Relaxed structures from a DFT study of Ru(C2H5)Cp(CO)2 adsorbed on Ru(10-15) precovered with 8.9 O per nm²

They can include metastable forms and reference structures, such as a clean host or a free molecule. Learned potentials proposed many of the starting structures, and made any amorphous part.

A slab (C9H10O17Ru101), relaxed in rev-vdW-DF2 with the first 50 atoms held:
137
Lattice="14.2115 0 0 -6.4626 11.9131 0 0 0 27.5" pbc="T T F"
Ru 7.378 0.919 6
Ru 6.086 3.301 6
Ru 4.793 5.684 6
Ru 3.501 8.067 6
Ru 2.208 10.449 6
Ru 0.273 0.148 6.134
Ru -1.02 2.53 6.134
Ru -2.312 4.913 6.134
Ru -3.605 7.296 6.134
Ru -4.897 9.678 6.134
Ru 4.793 1.058 6.803
Ru 3.501 3.441 6.803
Ru 2.208 5.824 6.803
Ru 0.916 8.206 6.803
Ru -0.377 10.589 6.803
Ru 11.899 0.287 6.937
Ru 10.607 2.67 6.937
Ru 9.314 5.053 6.937
Ru 8.022 7.435 6.937
Ru 6.729 9.818 6.937
Ru 2.208 1.198 7.607
Ru 0.916 3.581 7.607
Ru -0.377 5.963 7.607
Ru -1.669 8.346 7.607
Ru -2.962 10.729 7.607
Ru 9.314 0.427 7.741
Ru 8.022 2.81 7.741
Ru 6.729 5.192 7.741
Ru 5.437 7.575 7.741
Ru 4.144 9.957 7.741
Ru -0.377 1.338 8.41
Ru -1.669 3.72 8.41
Ru -2.962 6.103 8.41
Ru -4.254 8.485 8.41
Ru -5.547 10.868 8.41
Ru 6.729 0.567 8.544
Ru 5.437 2.949 8.544
Ru 4.144 5.332 8.544
Ru 2.852 7.714 8.544
Ru 1.559 10.097 8.544
Ru 11.25 1.477 9.214
Ru 9.957 3.86 9.214
Ru 8.665 6.242 9.214
Ru 7.372 8.625 9.214
Ru 6.08 11.008 9.214
Ru 4.144 0.706 9.348
Ru 2.852 3.089 9.348
Ru 1.559 5.471 9.348
Ru 0.267 7.854 9.348
Ru -1.026 10.237 9.348
Ru 8.667 1.63 10.014
Ru 7.385 4.001 10.011
Ru 6.104 6.411 10.02
Ru 4.781 8.754 9.961
Ru 3.525 11.138 10.006
Ru 1.56 0.831 10.136
Ru 0.26 3.236 10.125
Ru -2.324 7.967 10.113
Ru -3.634 10.394 10.126
Ru -1.031 5.625 10.155
Ru 6.048 1.738 10.807
Ru 4.759 4.112 10.804
Ru 3.486 6.535 10.796
Ru 2.201 8.886 10.805
Ru 0.861 11.273 10.813
Ru 13.164 0.969 10.93
Ru 11.852 3.37 10.921
Ru 10.584 5.71 10.921
Ru 8.021 10.542 10.918
Ru 9.292 8.127 10.96
Ru 2.182 4.271 11.601
Ru -0.354 9.044 11.646
Ru 3.541 1.945 11.661
Ru 0.913 6.641 11.657
Ru 6.751 8.277 11.749
Ru 5.433 10.674 11.74
Ru -1.629 11.474 11.681
Ru 10.595 1.067 11.771
Ru 9.355 3.517 11.825
Ru 7.991 5.917 11.817
Ru -0.363 4.389 12.333
Ru 0.79 2.091 12.368
Ru -1.717 6.758 12.436
Ru -2.993 9.175 12.373
Ru 2.812 10.906 12.441
Ru 5.501 5.936 12.454
Ru -4.333 11.484 12.518
Ru 8.099 1.283 12.586
Ru 6.784 3.695 12.596
Ru 4.088 8.373 12.591
Ru 12.602 2.211 13.11
Ru 9.918 7.008 13.213
Ru 8.723 9.198 13.231
O 5.775 9.309 13.173
Ru 7.328 11.756 13.18
O 2.394 1.445 13.256
Ru 11.362 4.536 13.256
Ru 2.899 6.271 13.311
O -1.336 8.506 13.299
Ru 1.711 8.563 13.328
O -2.618 10.883 13.329
Ru 5.556 1.507 13.407
Ru 4.189 3.845 13.374
Ru 0.366 11.022 13.389
O 8.405 3.007 13.543
O 9.752 0.576 13.574
O 7.078 5.465 13.589
O -2.658 6.292 14.16
O -5.381 11.007 14.188
O 3.302 7.922 14.421
O 3.243 4.949 14.636
O 0.942 9.674 14.648
O 6.016 0.196 14.735
O 4.554 2.512 14.698
H 0.208 5.44 14.742
O 9.116 8.014 14.654
C 12.565 1.352 14.954
O 12.818 0.196 15.224
C 10.617 4.003 15.24
H 1.24 3.01 15.352
Ru 12.406 3.204 15.612
C -0.083 4.807 15.582
O 9.626 4.42 15.701
H 9.241 1.8 15.915
C 0.468 3.538 15.911
H 10.306 0.382 15.994
C 9.955 1.259 16.55
C -1.047 5.152 16.583
H -1.645 6.061 16.597
C 11.081 2.136 17.053
C -0.165 3.079 17.111
H 9.392 0.888 17.425
C -1.079 4.101 17.539
H 11.8 1.554 17.646
H 0.056 2.152 17.632
H 10.683 2.955 17.663
H -1.695 4.072 18.432

A slab (C9H10O17Ru101), relaxed in rev-vdW-DF2 with the first 50 atoms held:
137
Lattice="14.2115 0 0 -6.4626 11.9131 0 0 0 27.5" pbc="T T F"
Ru 7.378 0.919 6
Ru 6.086 3.301 6
Ru 4.793 5.684 6
Ru 3.501 8.067 6
Ru 2.208 10.449 6
Ru 0.273 0.148 6.134
Ru -1.02 2.53 6.134
Ru -2.312 4.913 6.134
Ru -3.605 7.296 6.134
Ru -4.897 9.678 6.134
Ru 4.793 1.058 6.803
Ru 3.501 3.441 6.803
Ru 2.208 5.824 6.803
Ru 0.916 8.206 6.803
Ru -0.377 10.589 6.803
Ru 11.899 0.287 6.937
Ru 10.607 2.67 6.937
Ru 9.314 5.053 6.937
Ru 8.022 7.435 6.937
Ru 6.729 9.818 6.937
Ru 2.208 1.198 7.607
Ru 0.916 3.581 7.607
Ru -0.377 5.963 7.607
Ru -1.669 8.346 7.607
Ru -2.962 10.729 7.607
Ru 9.314 0.427 7.741
Ru 8.022 2.81 7.741
Ru 6.729 5.192 7.741
Ru 5.437 7.575 7.741
Ru 4.144 9.957 7.741
Ru -0.377 1.338 8.41
Ru -1.669 3.72 8.41
Ru -2.962 6.103 8.41
Ru -4.254 8.485 8.41
Ru -5.547 10.868 8.41
Ru 6.729 0.567 8.544
Ru 5.437 2.949 8.544
Ru 4.144 5.332 8.544
Ru 2.852 7.714 8.544
Ru 1.559 10.097 8.544
Ru 11.25 1.477 9.214
Ru 9.957 3.86 9.214
Ru 8.665 6.242 9.214
Ru 7.372 8.625 9.214
Ru 6.08 11.008 9.214
Ru 4.144 0.706 9.348
Ru 2.852 3.089 9.348
Ru 1.559 5.471 9.348
Ru 0.267 7.854 9.348
Ru -1.026 10.237 9.348
Ru 8.666 1.63 10.011
Ru 7.377 4 10.005
Ru 6.104 6.41 10.016
Ru 4.782 8.759 9.961
Ru 3.527 11.142 9.999
Ru 1.56 0.835 10.126
Ru 0.266 3.225 10.104
Ru -1.038 5.629 10.133
Ru -2.318 7.972 10.109
Ru -3.635 10.398 10.127
Ru 6.045 1.75 10.799
Ru 4.766 4.109 10.799
Ru 3.495 6.543 10.808
Ru 2.198 8.868 10.814
Ru 0.853 11.269 10.822
Ru 13.161 0.972 10.929
Ru 11.831 3.358 10.933
Ru 10.582 5.706 10.919
Ru 8.027 10.544 10.918
Ru 9.297 8.127 10.959
Ru 3.531 1.937 11.686
Ru 2.167 4.286 11.654
Ru 0.925 6.644 11.711
Ru 6.764 8.288 11.741
Ru -0.346 9.031 11.663
Ru 5.437 10.688 11.728
Ru -1.63 11.459 11.658
Ru 10.6 1.076 11.774
Ru 9.361 3.521 11.819
Ru 7.999 5.926 11.811
Ru -0.389 4.376 12.305
Ru 0.806 2.052 12.367
Ru 5.509 5.957 12.441
Ru -1.744 6.776 12.435
Ru -2.988 9.182 12.373
Ru 2.818 10.906 12.431
Ru -4.33 11.508 12.53
Ru 8.103 1.261 12.564
Ru 6.748 3.711 12.648
Ru 4.128 8.392 12.579
Ru 12.621 2.21 13.116
Ru 9.912 7.015 13.215
Ru 8.732 9.213 13.229
O 5.793 9.33 13.161
Ru 7.328 11.756 13.181
O 2.424 1.464 13.322
Ru 4.295 3.798 13.333
Ru 11.356 4.542 13.263
O 1.224 5.262 13.256
O -1.338 8.512 13.316
O -2.608 10.895 13.321
Ru 5.546 1.541 13.352
Ru 2.961 6.329 13.428
Ru 1.755 8.625 13.381
Ru 0.393 10.972 13.4
O 8.401 2.999 13.515
O 9.757 0.569 13.566
O 7.092 5.486 13.591
O -2.668 6.289 14.167
O -5.378 11.014 14.198
O 3.409 7.963 14.426
O 5.974 0.332 14.648
O 3.526 4.812 14.635
O 9.117 8.026 14.655
O 0.97 9.711 14.715
C 12.494 1.33 14.948
H -0.307 5.735 15.092
O 12.75 0.17 15.206
H 1.106 3.428 15.19
C 10.546 3.994 15.218
Ru 12.308 3.166 15.646
O 9.55 4.424 15.659
H 9.111 1.796 15.838
C -0.416 4.945 15.829
H 10.149 0.357 15.916
C 0.322 3.73 15.882
C 9.8 1.23 16.478
C -1.328 4.963 16.935
C 10.932 2.075 17.021
C -0.138 2.98 17.015
H -2.03 5.76 17.164
H 9.213 0.856 17.337
H 0.238 2.012 17.337
H 11.626 1.461 17.612
H 10.537 2.886 17.647
C -1.13 3.767 17.68
H -1.662 3.487 18.584

A slab (C9H10O17Ru101), relaxed in rev-vdW-DF2 with the first 50 atoms held:
137
Lattice="14.2115 0 0 -6.4626 11.9131 0 0 0 27.5" pbc="T T F"
Ru 7.378 0.919 6
Ru 6.086 3.301 6
Ru 4.793 5.684 6
Ru 3.501 8.067 6
Ru 2.208 10.449 6
Ru 0.273 0.148 6.134
Ru -1.02 2.53 6.134
Ru -2.312 4.913 6.134
Ru -3.605 7.296 6.134
Ru -4.897 9.678 6.134
Ru 4.793 1.058 6.803
Ru 3.501 3.441 6.803
Ru 2.208 5.824 6.803
Ru 0.916 8.206 6.803
Ru -0.377 10.589 6.803
Ru 11.899 0.287 6.937
Ru 10.607 2.67 6.937
Ru 9.314 5.053 6.937
Ru 8.022 7.435 6.937
Ru 6.729 9.818 6.937
Ru 2.208 1.198 7.607
Ru 0.916 3.581 7.607
Ru -0.377 5.963 7.607
Ru -1.669 8.346 7.607
Ru -2.962 10.729 7.607
Ru 9.314 0.427 7.741
Ru 8.022 2.81 7.741
Ru 6.729 5.192 7.741
Ru 5.437 7.575 7.741
Ru 4.144 9.957 7.741
Ru -0.377 1.338 8.41
Ru -1.669 3.72 8.41
Ru -2.962 6.103 8.41
Ru -4.254 8.485 8.41
Ru -5.547 10.868 8.41
Ru 6.729 0.567 8.544
Ru 5.437 2.949 8.544
Ru 4.144 5.332 8.544
Ru 2.852 7.714 8.544
Ru 1.559 10.097 8.544
Ru 11.25 1.477 9.214
Ru 9.957 3.86 9.214
Ru 8.665 6.242 9.214
Ru 7.372 8.625 9.214
Ru 6.08 11.008 9.214
Ru 4.144 0.706 9.348
Ru 2.852 3.089 9.348
Ru 1.559 5.471 9.348
Ru 0.267 7.854 9.348
Ru -1.026 10.237 9.348
Ru 8.665 1.625 10.01
Ru 7.377 4 10.012
Ru 6.084 6.384 10.015
Ru 4.79 8.755 10.009
Ru 3.497 11.141 10.017
Ru 1.558 0.841 10.113
Ru 0.269 3.234 10.123
Ru -1.02 5.621 10.149
Ru -2.318 7.993 10.127
Ru -3.593 10.395 10.193
Ru 6.053 1.741 10.788
Ru 4.765 4.122 10.784
Ru 3.481 6.515 10.776
Ru 2.176 8.89 10.784
Ru 0.883 11.275 10.786
Ru 13.176 0.964 10.93
Ru 11.855 3.365 10.925
Ru 10.584 5.717 10.947
Ru 9.275 8.12 10.926
Ru 7.981 10.505 10.938
Ru 2.199 4.311 11.618
Ru 0.925 6.646 11.625
Ru -1.662 11.444 11.642
Ru 3.541 1.924 11.65
Ru -0.336 9.071 11.652
Ru 10.599 1.118 11.768
Ru 9.351 3.514 11.812
Ru 8.026 5.886 11.828
Ru 6.73 8.275 11.82
Ru 5.42 10.65 11.805
Ru -0.361 4.396 12.331
Ru 0.803 2.091 12.371
Ru -1.658 6.739 12.424
Ru -4.299 11.53 12.445
Ru -3.01 9.217 12.453
Ru 8.076 1.269 12.565
Ru 6.77 3.686 12.562
Ru 5.487 6.033 12.58
Ru 4.169 8.455 12.578
Ru 2.906 10.83 12.56
Ru 12.621 2.212 13.116
O 2.415 1.428 13.245
Ru 9.957 6.975 13.182
Ru 8.68 9.309 13.163
Ru 7.326 11.737 13.179
Ru 11.36 4.525 13.256
O -1.34 8.523 13.266
Ru 5.526 1.435 13.375
Ru 4.193 3.844 13.362
Ru 2.862 6.175 13.358
Ru 1.642 8.564 13.367
Ru 0.347 11.005 13.376
O 9.705 0.634 13.541
O 8.383 2.992 13.528
O 7.108 5.389 13.574
O 5.778 7.763 13.551
O 4.512 10.166 13.568
O -2.634 6.282 14.129
O -5.303 11.055 14.136
O -3.965 8.67 14.184
O 3.104 4.768 14.643
O 5.923 0.13 14.72
O 4.564 2.484 14.659
O 1.85 7.16 14.659
O 0.777 9.658 14.675
H 0.158 5.528 14.818
C 12.618 1.358 14.963
C 10.61 4.004 15.221
O 12.906 0.216 15.254
H 1.243 3.103 15.352
Ru 12.403 3.211 15.61
C -0.131 4.853 15.623
O 9.621 4.424 15.689
H 10.344 0.367 15.94
H 9.253 1.767 15.869
C 0.453 3.59 15.921
C 9.97 1.23 16.504
C -1.104 5.145 16.634
H -1.718 6.042 16.674
C 11.073 2.121 17.03
C -0.17 3.084 17.108
H 9.404 0.837 17.368
H 11.791 1.547 17.633
H 0.073 2.147 17.604
H 10.652 2.931 17.638
C -1.107 4.071 17.563
H -1.722 4.002 18.455

A slab (C9H10O17Ru101), relaxed in rev-vdW-DF2 with the first 50 atoms held:
137
Lattice="14.2115 0 0 -6.4626 11.9131 0 0 0 27.5" pbc="T T F"
Ru 7.378 0.919 6
Ru 6.086 3.301 6
Ru 4.793 5.684 6
Ru 3.501 8.067 6
Ru 2.208 10.449 6
Ru 0.273 0.148 6.134
Ru -1.02 2.53 6.134
Ru -2.312 4.913 6.134
Ru -3.605 7.296 6.134
Ru -4.897 9.678 6.134
Ru 4.793 1.058 6.803
Ru 3.501 3.441 6.803
Ru 2.208 5.824 6.803
Ru 0.916 8.206 6.803
Ru -0.377 10.589 6.803
Ru 11.899 0.287 6.937
Ru 10.607 2.67 6.937
Ru 9.314 5.053 6.937
Ru 8.022 7.435 6.937
Ru 6.729 9.818 6.937
Ru 2.208 1.198 7.607
Ru 0.916 3.581 7.607
Ru -0.377 5.963 7.607
Ru -1.669 8.346 7.607
Ru -2.962 10.729 7.607
Ru 9.314 0.427 7.741
Ru 8.022 2.81 7.741
Ru 6.729 5.192 7.741
Ru 5.437 7.575 7.741
Ru 4.144 9.957 7.741
Ru -0.377 1.338 8.41
Ru -1.669 3.72 8.41
Ru -2.962 6.103 8.41
Ru -4.254 8.485 8.41
Ru -5.547 10.868 8.41
Ru 6.729 0.567 8.544
Ru 5.437 2.949 8.544
Ru 4.144 5.332 8.544
Ru 2.852 7.714 8.544
Ru 1.559 10.097 8.544
Ru 11.25 1.477 9.214
Ru 9.957 3.86 9.214
Ru 8.665 6.242 9.214
Ru 7.372 8.625 9.214
Ru 6.08 11.008 9.214
Ru 4.144 0.706 9.348
Ru 2.852 3.089 9.348
Ru 1.559 5.471 9.348
Ru 0.267 7.854 9.348
Ru -1.026 10.237 9.348
Ru 8.66 1.627 10.011
Ru 7.381 4.003 10.008
Ru 6.103 6.411 10.018
Ru 4.783 8.758 9.96
Ru 3.527 11.143 9.996
Ru 1.564 0.833 10.131
Ru 0.263 3.227 10.102
Ru -1.038 5.628 10.132
Ru -2.317 7.974 10.11
Ru -3.636 10.392 10.123
Ru 6.06 1.729 10.8
Ru 4.74 4.113 10.826
Ru 3.508 6.546 10.802
Ru 2.191 8.863 10.816
Ru 0.858 11.288 10.798
Ru 13.155 0.971 10.931
Ru 11.831 3.352 10.928
Ru 10.582 5.7 10.924
Ru 8.026 10.546 10.916
Ru 9.301 8.13 10.958
Ru 3.527 1.95 11.647
Ru 2.183 4.287 11.68
Ru 0.924 6.651 11.711
Ru 6.763 8.286 11.744
Ru -0.354 9.02 11.655
Ru 5.439 10.686 11.729
Ru -1.641 11.47 11.69
Ru 10.599 1.072 11.774
Ru 9.359 3.523 11.819
Ru 8.006 5.924 11.813
Ru -0.39 4.38 12.301
Ru 0.798 2.059 12.364
Ru -1.746 6.773 12.434
Ru -2.987 9.199 12.381
Ru 2.825 10.892 12.415
Ru 5.519 5.942 12.457
Ru -4.317 11.488 12.537
Ru 8.078 1.24 12.644
Ru 6.778 3.711 12.574
Ru 4.126 8.404 12.582
Ru 12.621 2.211 13.116
Ru 9.912 7.017 13.215
Ru 8.733 9.213 13.23
O 5.8 9.328 13.165
Ru 7.337 11.753 13.178
O 2.414 1.454 13.269
Ru 11.36 4.54 13.262
O 1.203 5.26 13.253
O -1.34 8.509 13.309
Ru 0.355 11.052 13.335
Ru 5.598 1.43 13.351
Ru 4.23 3.885 13.404
Ru 2.995 6.318 13.412
Ru 1.749 8.578 13.362
O -2.584 10.914 13.376
O 8.403 3.004 13.517
O 9.766 0.556 13.569
O 7.098 5.467 13.586
O -2.667 6.288 14.167
O -5.379 11.017 14.205
O 3.385 7.998 14.424
O 4.768 2.416 14.635
O 0.855 9.793 14.592
O 3.523 4.996 14.743
O 9.127 8.025 14.657
C 12.505 1.326 14.946
H -0.304 5.739 15.102
O 12.752 0.164 15.199
H 1.125 3.439 15.165
C 10.567 3.989 15.235
Ru 12.328 3.161 15.651
O 9.571 4.421 15.671
C -0.399 4.943 15.833
H 10.158 0.366 15.915
H 9.128 1.813 15.864
C 0.346 3.731 15.866
C 9.82 1.235 16.491
C -1.298 4.945 16.949
C 10.963 2.066 17.03
C -0.097 2.969 16.997
H -2.002 5.737 17.194
H 0.289 2 17.306
H 9.239 0.857 17.352
H 11.659 1.441 17.607
H 10.581 2.872 17.669
C -1.085 3.744 17.68
H -1.604 3.452 18.588

A slab (C9H10O17Ru101), relaxed in rev-vdW-DF2 with the first 50 atoms held:
137
Lattice="14.2115 0 0 -6.4626 11.9131 0 0 0 27.5" pbc="T T F"
Ru 7.378 0.919 6
Ru 6.086 3.301 6
Ru 4.793 5.684 6
Ru 3.501 8.067 6
Ru 2.208 10.449 6
Ru 0.273 0.148 6.134
Ru -1.02 2.53 6.134
Ru -2.312 4.913 6.134
Ru -3.605 7.296 6.134
Ru -4.897 9.678 6.134
Ru 4.793 1.058 6.803
Ru 3.501 3.441 6.803
Ru 2.208 5.824 6.803
Ru 0.916 8.206 6.803
Ru -0.377 10.589 6.803
Ru 11.899 0.287 6.937
Ru 10.607 2.67 6.937
Ru 9.314 5.053 6.937
Ru 8.022 7.435 6.937
Ru 6.729 9.818 6.937
Ru 2.208 1.198 7.607
Ru 0.916 3.581 7.607
Ru -0.377 5.963 7.607
Ru -1.669 8.346 7.607
Ru -2.962 10.729 7.607
Ru 9.314 0.427 7.741
Ru 8.022 2.81 7.741
Ru 6.729 5.192 7.741
Ru 5.437 7.575 7.741
Ru 4.144 9.957 7.741
Ru -0.377 1.338 8.41
Ru -1.669 3.72 8.41
Ru -2.962 6.103 8.41
Ru -4.254 8.485 8.41
Ru -5.547 10.868 8.41
Ru 6.729 0.567 8.544
Ru 5.437 2.949 8.544
Ru 4.144 5.332 8.544
Ru 2.852 7.714 8.544
Ru 1.559 10.097 8.544
Ru 11.25 1.477 9.214
Ru 9.957 3.86 9.214
Ru 8.665 6.242 9.214
Ru 7.372 8.625 9.214
Ru 6.08 11.008 9.214
Ru 4.144 0.706 9.348
Ru 2.852 3.089 9.348
Ru 1.559 5.471 9.348
Ru 0.267 7.854 9.348
Ru -1.026 10.237 9.348
Ru 8.685 1.618 10.02
Ru 7.384 4.018 10.014
Ru 6.074 6.373 9.973
Ru 4.805 8.763 10.004
Ru 3.513 11.144 10.016
Ru 1.558 0.87 10.14
Ru 0.253 3.216 10.109
Ru -1.038 5.601 10.105
Ru -2.34 7.994 10.121
Ru -3.613 10.365 10.123
Ru 6.057 1.736 10.799
Ru 4.769 4.142 10.799
Ru 3.478 6.508 10.825
Ru 2.153 8.902 10.795
Ru 0.889 11.26 10.801
Ru 13.169 0.993 10.939
Ru 11.875 3.359 10.946
Ru 7.967 10.498 10.938
Ru 10.567 5.748 10.959
Ru 9.322 8.151 10.954
Ru 2.231 4.289 11.65
Ru 0.931 6.686 11.648
Ru -1.66 11.451 11.627
Ru 3.461 1.879 11.685
Ru 8.039 5.881 11.727
Ru 6.702 8.265 11.694
Ru -0.343 9.077 11.695
Ru 5.442 10.6 11.733
Ru 10.613 1.092 11.798
Ru 9.259 3.512 11.781
Ru -4.341 11.559 12.342
Ru 0.9 2.011 12.403
Ru -0.451 4.434 12.401
Ru -1.718 6.78 12.404
Ru 4.087 8.476 12.425
Ru -2.981 9.178 12.438
Ru 6.796 3.528 12.477
Ru 2.819 10.84 12.531
Ru 8.136 1.319 12.58
Ru 5.394 6.032 12.559
Ru 12.529 2.218 13.149
Ru 11.249 4.534 13.18
O 7.069 6.912 13.15
Ru 8.475 9.431 13.248
Ru 7.393 11.705 13.202
Ru 5.46 1.508 13.344
O 1.224 3.766 13.309
O -0.069 6.142 13.326
Ru 3.036 6.183 13.342
Ru 9.994 6.82 13.268
Ru 1.674 8.733 13.324
O -2.731 11.001 13.294
Ru 4.298 3.848 13.368
O -1.329 8.506 13.367
Ru 0.38 11.002 13.355
O 9.748 0.562 13.58
O 8.37 3.067 13.595
O 6.617 9.994 13.649
O 3.575 2.055 13.745
O -4.18 8.621 14.045
O -0.077 1.48 14.111
O 9.855 5.314 14.332
O 4.644 5.452 14.397
O 6.005 0.163 14.608
O 2.237 7.466 14.566
H 11.578 2.034 14.934
H -2.138 4.697 15.027
H -0.067 6.395 15.529
H -0.824 3.706 15.725
C 11.45 2.72 15.839
H 10.374 2.943 15.849
C -1.889 3.955 15.847
H -2.271 7.9 15.916
C -0.505 6.642 16.494
H 11.696 2.048 16.675
C -1.684 7.417 16.694
C 10.252 5.223 17.437
O 9.096 5.227 17.466
Ru -2.088 5.315 17.501
C -0.017 6.224 17.764
H 0.881 5.638 17.942
C -1.916 7.5 18.112
H -2.731 8.036 18.593
C -2.024 3.864 18.669
C -0.893 6.767 18.77
O 12.252 2.994 19.432
H -0.785 6.644 19.844

A slab (C9H10O17Ru101), relaxed in rev-vdW-DF2 with the first 50 atoms held:
137
Lattice="14.2115 0 0 -6.4626 11.9131 0 0 0 27.5" pbc="T T F"
Ru 7.378 0.919 6
Ru 6.086 3.302 6
Ru 4.793 5.684 6
Ru 3.501 8.067 6
Ru 2.208 10.449 6
Ru 0.273 0.148 6.134
Ru -1.02 2.53 6.134
Ru -2.312 4.913 6.134
Ru -3.605 7.296 6.134
Ru -4.897 9.678 6.134
Ru 4.793 1.058 6.804
Ru 3.501 3.441 6.804
Ru 2.208 5.824 6.804
Ru 0.916 8.206 6.804
Ru -0.377 10.589 6.804
Ru 11.899 0.288 6.937
Ru 10.607 2.67 6.937
Ru 9.314 5.053 6.937
Ru 8.022 7.435 6.937
Ru 6.729 9.818 6.937
Ru 2.208 1.198 7.607
Ru 0.916 3.581 7.607
Ru -0.377 5.963 7.607
Ru -1.669 8.346 7.607
Ru -2.962 10.728 7.607
Ru 9.314 0.427 7.741
Ru 8.022 2.81 7.741
Ru 6.729 5.192 7.741
Ru 5.437 7.575 7.741
Ru 4.144 9.958 7.741
Ru -0.377 1.338 8.41
Ru -1.669 3.72 8.41
Ru -2.962 6.103 8.41
Ru -4.254 8.485 8.41
Ru -5.547 10.868 8.41
Ru 6.729 0.567 8.544
Ru 5.437 2.949 8.544
Ru 4.144 5.332 8.544
Ru 2.852 7.714 8.544
Ru 1.559 10.097 8.544
Ru 11.25 1.477 9.214
Ru 9.957 3.86 9.214
Ru 8.665 6.242 9.214
Ru 7.372 8.625 9.214
Ru 6.08 11.008 9.214
Ru 4.144 0.706 9.348
Ru 2.852 3.089 9.348
Ru 1.559 5.471 9.348
Ru 0.267 7.854 9.348
Ru -1.026 10.237 9.348
Ru 8.685 1.618 10.02
Ru 7.385 4.018 10.014
Ru 6.074 6.374 9.973
Ru 4.805 8.764 10.003
Ru 3.513 11.145 10.016
Ru 1.558 0.87 10.14
Ru 0.253 3.216 10.109
Ru -1.038 5.601 10.105
Ru -2.34 7.994 10.121
Ru -3.613 10.365 10.123
Ru 6.057 1.736 10.799
Ru 4.769 4.142 10.799
Ru 3.479 6.508 10.825
Ru 2.153 8.902 10.795
Ru 0.89 11.26 10.801
Ru 13.169 0.993 10.939
Ru 11.875 3.359 10.945
Ru 7.967 10.498 10.938
Ru 10.568 5.748 10.959
Ru 9.322 8.151 10.954
Ru 0.932 6.686 11.648
Ru -1.66 11.451 11.627
Ru 3.461 1.879 11.684
Ru 2.231 4.289 11.65
Ru 8.039 5.882 11.728
Ru 6.702 8.265 11.694
Ru -0.343 9.077 11.695
Ru 5.442 10.6 11.733
Ru 10.613 1.092 11.798
Ru 9.259 3.512 11.782
Ru -4.341 11.559 12.342
Ru 0.9 2.012 12.403
Ru -0.451 4.434 12.401
Ru -1.718 6.78 12.404
Ru 4.088 8.477 12.425
Ru -2.981 9.178 12.438
Ru 6.796 3.529 12.477
Ru 2.819 10.841 12.531
Ru 8.137 1.319 12.58
Ru 5.394 6.032 12.559
Ru 12.529 2.219 13.149
Ru 11.25 4.534 13.18
O 7.069 6.913 13.15
Ru 8.476 9.431 13.248
Ru 7.393 11.705 13.202
Ru 5.46 1.508 13.344
O 1.224 3.767 13.309
O -0.069 6.142 13.326
Ru 3.037 6.183 13.341
Ru 9.995 6.82 13.269
Ru 1.674 8.734 13.323
O -2.731 11 13.294
Ru 4.298 3.848 13.367
O -1.329 8.507 13.366
Ru 0.38 11.002 13.354
O 9.748 0.562 13.58
O 8.371 3.068 13.595
O 6.617 9.994 13.649
O 3.575 2.055 13.746
O -4.179 8.621 14.045
O -0.078 1.48 14.11
O 9.859 5.315 14.335
O 4.644 5.452 14.397
O 6.005 0.162 14.608
O 2.241 7.468 14.565
H 11.573 2.052 14.94
H -2.123 4.706 15.025
H 0.056 6.316 15.545
H -0.804 3.708 15.706
C 11.467 2.735 15.85
C -1.865 3.965 15.843
H 10.393 2.965 15.882
H -2.107 7.891 15.868
C -0.388 6.592 16.498
H 11.727 2.06 16.68
C -1.547 7.405 16.665
C 10.313 5.289 17.439
Ru -2.025 5.329 17.497
O 9.158 5.327 17.473
C 0.067 6.184 17.783
H 0.945 5.576 17.986
C -1.8 7.519 18.077
H -2.606 8.086 18.535
C -1.999 3.881 18.671
C -0.809 6.769 18.765
O 12.256 3.015 19.439
H -0.723 6.662 19.842
